Compound & Space group & Method & Result \\
\hline
Tl3Cr2HfSe6 & C2/m & r2SCAN & N(EF) with SOC 0.22 per eV per atom \\
Hf3SnC2 & P63/mmc & r2SCAN & mean Bader charge on hafnium atoms 1.79 e; mean Bader charge on tin atoms -0.98 e; mean Bader charge on carbon atoms -2.19 e \\
LaAuZnAl2 & I-4m2 & r2SCAN & imaginary part of the dielectric constant due to interband transitions at 0.5 eV 48; imaginary part of the dielectric constant due to interband transitions at 0.75 eV 26; imaginary part of the dielectric constant due to interband transitions at 1 eV 21; imaginary part of the dielectric constant due to interband transitions at 1.25 eV 21; imaginary part of the dielectric constant due to interband transitions at 1.5 eV 16; imaginary part of the dielectric constant due to interband transitions at 2 eV 21 \\
RhVO4 & I41md & r2SCAN & band gap pressure coefficient -5.9 meV/GPa; calculated bandgap volume deformation potential αV 1.43 eV; calculated dE_g^dir/d ln V 1.62 eV; bulk modulus 241 GPa \\
Sc6PdPt5 & Cmmm & r2SCAN & density of electronic states at εF 0.55 per eV per atom \\
full-Heusler Co2MnSb & - & r2SCAN & N(EF) with SOC 0.20 per eV per atom \\
Zr5Al2Te2 & Cmce & r2SCAN & real part of the dielectric function at 633 nm 1.7; imaginary permittivity ε″ at 633 nm 16 \\
Ti2VPtC & P4/mmm & r2SCAN & reflectivity for light of wavelength 450 nm 49 %; reflectivity for light of wavelength 550 nm 52 %; reflectivity for light of wavelength 633 nm 53 %; reflectivity for light of wavelength 650 nm 53 % \\